Calculated properties

When C on Si's site next to interstitial H in 4H-SiC (space group P63mc) (4H polytype, charge -1, on the Si site with 4 C at 1.88 to 1.89 Å, atom: C with 3 Si at 1.78 Å, 1.6 Å from the defect) is calculated with PBEsol ΔSCF on r2SCAN geometries (remark: such values missed their lab check), the core-level C 1s binding-energy shift (relative to the same site in the perfect crystal) is -2.04 eV and the core-level C 1s binding-energy shift (relative to the mean over C's sites in the perfect crystal) is -2.06 eV.

When an O atom (bonded to 2 In and 1 Zn; 2.97 Å from the defect) at an O vacancy (charge 0; the missing O was bonded to 2 Ga and 1 Zn; nearest metals Ga at 1.5 Å, Ga at 1.8 Å, Zn at 2.7 Å, Ga at 3.4 Å and Zn at 3.5 Å) in amorphous oxide with a metal composition of In:Ga:Zn = 1:3:2 is calculated with HSE06 on r2SCAN geometries (remark: such values missed their lab check; a learned potential made the glass), the quadrupole coupling C_Q of ¹⁷O is 4.57 MHz.